Simulation summary

We ran HSE on Cr at an interstitial site (Cr(i)) in indium gallium zinc oxide (ZnInGaO4) (R3m, #160) (remark: a lower state may be missing; less sure for a partly filled d or f shell; an unsure finite-size correction; the carriers may be the host's own; a charge may not be stable; the host's gap may be too narrow; the guest may have taken a host atom's site; this method missed its lab check) and found that its (+4/+6) level relative to the valence band maximum is 0.30 eV and its (+4/+6) level's depth below the conduction band minimum is 2.73 eV.
When the reaction O-H* + MoOCl4 → O-MoOCl3* + HCl on methylated amorphous SiO2 (a model of SiOCH), with 2.8 Si-CH3 and 1.4 OH per nm² (1.45 nm² cell) is calculated with HSE06-D3(BJ)//r2SCAN+rVV10 (remark: not checked against measurements; one patch of a glass that a learned potential made; the slab may have a lower form), the reaction energy to the adsorbed products, relative to the separated reactants is -0.60 eV, the reaction energy to the fully separated products, referenced to the separated reactants is -0.42 eV and the desorption energy of the gaseous by-product is 0.18 eV.
We ran GGA-PBEsol on the Cl adatom on the (0001) surface of ruthenium (Ru) (P63/mmc, #194) ((01-19) vicinal slab, no reconstruction, alternating A/B steps, avg. terrace width 10.5 Å, coverage: 1 Cl per 8.1 Å of step, site: fcc at B step (close-packed, triangular microfacet), Cl-Ru bonds: 2 edge + 1 terrace) (remark: converged only to about 0.04 eV) and found that its WF shift vs. the pristine surface is -0.02 eV.
When Na at the Hf position (Na(Hf)) in monoclinic hafnium oxide (total spin moment of 2 μB in the +1 charge state and 1 μB in the 0 charge state) is calculated with HSE (remark: the same atoms are lower as another defect; the host also self-traps holes; such energies were too low in their lab check), the optical ionization energy (vertical) for hole detrapping from charge +1 is 2.19 eV.